Calculated properties

r2SCAN meta-GGA predicts that a Ga atom (with a share of the trapped electrons; neighbours O at 1.87, 1.90 and 1.94 Å; nearest metal Ga at 2.51 Å; 1.76 Å from the defect) at an O vacancy (charge 0; the missing O was bonded to 2 Ga and 1 Zn; nearest metals Ga at 1.6 Å, Ga at 1.8 Å, Zn at 2.5 Å, Zn at 3.0 Å and Zn at 3.4 Å) in amorphous gallium zinc oxide with an atomic Ga:Zn ratio of 1:5 (remark: a learned potential made the glass) has a change in s-orbital occupation in the atomic sphere relative to the same atom in the defect-free structure of 0.09.

rev-vdW-DF2 on r2SCAN+rVV10 geometries predicts that the reaction La-O + NH3 → La-NH2 + H-O of one molecule with one La-O bond in amorphous-phase La2O3 (at one 2.36 Å bond picked as typical, with the attacked La bonded to 6 O, and the leaving O to 4 La at angles of 100°, 120° and 133° to the bond) (remark: barely checked against measurements; a learned potential made the glass; other bonds change too; probably about 0.2 eV too low, to judge by coupled cluster on molecules; the search is unsure in glasses with a metal; the attacked bond doesn't fully break; a higher saddle may lie on the way) has an energy of the transition state with respect to the separated reactants (free molecule and glass) of 1.15 eV.

BEEF-vdW on rev-vdW-DF2 geometries gives an ordered monolayer of the alcohol C12H26O (R-OH → RO* + H*, R = dodecyl, H* on a surface anion) on pristine (110) surface of rutile GeO2 (remark: this kind of calculation missed its lab check; sensitive to the slab's thickness; at one density or more, protons moved, so the layer isn't quite the equation's product) a most favourable monolayer density in terms of energy per molecule (of 2.8, 3.74 and 4.2) of 3.74 molecules/nm².

ωB97M-V/SMD//B3LYP-D4 gives the oxidation by aqueous H2SO5 of the Si–Si bond in silicon modeled as a SiH(OH)2–SiH3 cluster (3 further explicit waters, etchant at 1 mol/L, its parts already together, an alternative to the lowest path found, multistep oxidation) (remark: this method missed its lab check) a free energy of activation ΔG_act (25 °C, max. rise from reactants or any prior minimum) of 81.5 kJ/mol.

rev-vdW-DF2 gives MoCl4* + Si* ⟶ MoCl3* + SiCl* on the mixed Mo-Si termination of tetragonal MoSi2(110) (remark: this method puts whole depositions too far uphill) a reaction energy relative to isolated adsorbed species, without coadsorbate interactions of 0.81 eV.

r2SCAN (VASP) gives C substituting for Sb at an intrinsic stacking fault (ISF) on (111) in AlSb in F-43m, #216 (charge -1, relative to its site in the bulk on the polar fault's lower-energy side) (remark: not checked against measurements; uncertain by about 0.005 eV from the potential step across the fault) a site energy at 0.5 Å from the fault center toward the anion face (hexagonal stacking) of 0.057 eV, an E_seg (hexagonal stacking, 3.1 Å from the fault midplane toward the cation face) of 0.048 eV, a site energy at 4.0 Å from the fault center toward the anion face (cubic stacking) of 0.020 eV and a site energy at 11.2 Å from the fault center toward the anion face (cubic stacking) of 0.001 eV.

DD-PBE0 on HSE06 geometries gives a K_{Ga} center in alpha-GaN (charge -1, spin 1/2, about Cs symmetry, nucleus: Ga with 4 N at 1.94 to 1.98 Å, 4.95 Å from the atom with the most spin) (remark: the isotropic part lacks core polarization) a Fermi contact term for ⁶⁹Ga of -4.90 MHz and a b(⁶⁹Ga) (axial hf term, A∥ = a + 2b) of 0.17 MHz.

PW6B95-D3(BJ)//ωB97X-D3(BJ) predicts that the gas-phase formation of In(CH3O)2(CH3) and CH4 from In(CH3O)(CH3)2 and CH3OH by protonolysis has a reaction enthalpy ΔH_r (298 K) of -49.4 kJ/mol.

HSE06+D3(BJ) predicts that an S vacancy with added F near the interface of amorphous SiO2 on monolayer MoS2 (1.5 Å into the monolayer MoS2 from interface 1) (remark: one site in one model; a broken-symmetry spin state; includes a wider rearrangement of the stack; not checked against measurements) has a binding energy (positive if bound) relative to interstitial F 0.3 Å into the amorphous SiO2 (Fermi level at the CBM of monolayer MoS2) of -0.05 eV.

DFT (PBEsol) gives the band of the O-H stretch of weakly hydrogen-bonded OH bonded to Hf (one mode per cell) at the reacting site before the step O-Hf(C5H5)(OH)2* + H2O → O-Hf(OH)3* + CpH (earlier: HfCp(NMe2)3 binds at O-H and loses NMe2 as HNMe2, then H2O replaces the grafted group's NMe2 with OH, releasing HNMe2 (twice)) on hydroxylated α-cristobalite SiO2(101) (single silanols, 4.9 OH/nm²) (1.6 nm² cell) (remark: not checked against measurements; rough, from few k-points) an in-plane IR intensity per cell (x + y) of 460 km/mol.

HSE06-D3(BJ)//r2SCAN+rVV10 with a ωB97M-V cluster correction gives the etch step (*N)2(*NH)Si(CF3) + HF(g) → (*N)2(*NH)SiF + CHF3(g) (HF replacing CF3) on β-Si3N4(0001) with 6.0 NH2 and 6.0 NH per nm² (1.50 nm² cell) (remark: r2SCAN+rVV10 missed its lab check on barriers; a higher saddle may lie on the way; a lower path may exist) an E_a (from the adsorbed state) of 2.74 eV, a transition state energy E_TS referenced to the free reactants of 2.19 eV and a transition-state energy relative to the adsorbed products of 4.26 eV.

r2SCAN on HSE06 geometries predicts that Nb_{Hf}–Mg_{Hf} in monoclinic HfO2 (charge -2, spin 1/2, about C1 symmetry, nucleus: O with 1 Nb at 1.92 Å, 1 Mg at 2.05 Å and 1 Hf at 2.08 Å, 1.92 Å from the atom with the most spin) (remark: in a test radical the isotropic part was over 25% off the all-electron value) has a ¹⁷O isotropic hyperfine coupling constant of -0.10 MHz and a ¹⁷O anisotropic HFCC A_aniso (A∥ = A_iso + 2A_aniso) of -5.70 MHz.